According to DFT (PBE), K3RbF2Cl2 (Pm) has a theoretical band gap of 4.98 eV.
At the DFT (PBEsol) level, Co₃RhAg₂Cu₂ (P1) shows a formation energy of 0.27 eV per atom.
At the PBE+rVV10L level, a freestanding sheet of WVS₄ (C2/m) (2-layer-thick film) shows a density of states within about 0.2 eV of the Fermi level of 0.503 states/eV per atom.
In the lab, CaF2 (Fm-3m) shows an ionisation energy of 11.96 eV (printed as work function, Fermi energy plus half the gap). According to DFT (PBEsol), the (010) surface of cotunnite-type calcium difluoride (t_film = 5.3 Å) has an ionization energy of 8.48 eV.
At the DFT (r2SCAN) level, the (112̄0) surface of HgCdSTe (R3m) (t_film = 6.7 Å) shows a mean distance to the nearest neighbour of 2.590 Å, a distance between the film's outermost nuclei of 5.125 Å and a shortest distance between two atoms of 2.482 Å.
According to DFT (PBE), Cl substituting for O in Ge2N2O (Cm) (1 in 6) (remark: doubtful: it includes the strain energy of another functional's geometry) has a substitution energy of 3.45 eV.
According to DFT (PBEsol), the (112̄0) surface of LiRh (P6̄m2) (t_film = 5.3 Å) has a work function of 3.76 eV.
According to DFT (PBE), the (100) surface of W3Ge2Si4 (C2/m) (4.0 Å film) has a surface energy of 1.96 J/m².